Computed values

silver astatide (AgAt) [Fm-3m, #225] / r2SCAN+rVV10 / relative energy of the zinc-blende phase 27 meV per atom
NaCl-type magnesium polonide / DFT (r2SCAN) / relative energy of the zinc-blende phase -72 meV per atom